Calculations on the (001) surface of PtO2 [Pa-3] (7.4 Å film) with HSE yield a theoretical smallest direct gap of 1.034 eV.
Calculations on TaV2N3 [R32] with HSE yield a longitudinal speed of sound in a polycrystal of 8.648 km/s, a transverse speed of sound in a polycrystal of 5.268 km/s and an elastic Debye temperature of 827.7 K.
Calculations on a neutral native copper interstitial (Cu_i) in AgCu8Se6 [R-3] (30-atom cell) with DFT-LDA yield a density of states within about 0.4 eV of the Fermi level of 0.476 states/eV per atom.
With HISS, we obtain for a sheet of YPSe4 [P-1] (2 layers) (remark: doubtful) a hole mass (harmonic mean over directions) of 1.389 m_e.
With MEAM (force field), we obtain for Co3Cu4 [Imm2] a lowest optical phonon at the zone centre (negative if imaginary) of 77.97 cm⁻¹.
With r²SCAN, we obtain for Cu6V2S4TeSe3 [Cm] a hole mass (harmonic mean over directions) of 0.575 m_e and an energy of mixing from Cu3VS2Te2 and Cu3VS2Se2 in the Cmm2 structure of 0.323 meV/atom.
With vdW-DF2, we obtain for LaIrPdAs2 [P4/nmm] a density of states within about 0.4 eV of the Fermi level of 0.462 states/eV per atom.
Calculations on a neutral missing gallium atom (v_Ga) (site 3 of 6) in Ga6NP5 [P3m1] (48-atom cell, from the pure elements) with PET-OMat-S (machine-learned potential) yield a defect formation energy of 3.95 eV.
With MACE-MPA-0 (machine-learned potential), we obtain for the (110) surface of Hf4CuZn [P4/mmm] (4.5 Å film) a surface energy of 1.60 J/m2.
Calculations on the (11-20) surface of Pd2TeSe6 [P-31m] (13.4 Å film) with GGA-PBEsol yield a surface energy of 0.38 J/m2.
Calculations on PdCrO4 [Cmmm] with GGA-PBEsol yield an energy of formation of -1.23 eV/atom.
With r2SCAN+rVV10, we obtain for a (110)-oriented surface of Zr2TaRh [P4/mmm] (9.3 Å film) a theoretical band gap of 0.00 eV.
With r²SCAN, we obtain for TaNb3Ru4 [P4/mmm] an energy of formation of -0.29 eV/atom.
Calculations on a (010) film of Sc2ZrNiAu2Al3 (about 12 Å thick ({10-10} on the underlying hexagonal axes), with Hg for the outermost Au) with r²SCAN yield a density of states within about 0.2 eV of the Fermi level of 0.560 states/eV per atom.
Calculations on the (11-20) surface of La2LuScO6 [P3m1] (7.4 Å film) with SOGGA yield an ionization energy of 4.10 eV.
With r²SCAN, we obtain for a neutral missing zirconium atom (v_Zr) (site 2 of 2) in Zr2Ti3NbN6 [Pmm2] (48-atom cell, from the pure elements) a defect formation energy of 3.14 eV.